| Crystal | Space group | Method | avg. Bader vol. (Mg) [Å³] | avg. Bader vol. (Mn) [Å³] | avg. Bader vol. (Rh) [Å³] |
|---|---|---|---|---|---|
| MgMnRh2 | P4/mmm, #123 | r²SCAN | 4.9 | 11.0 | 20.4 |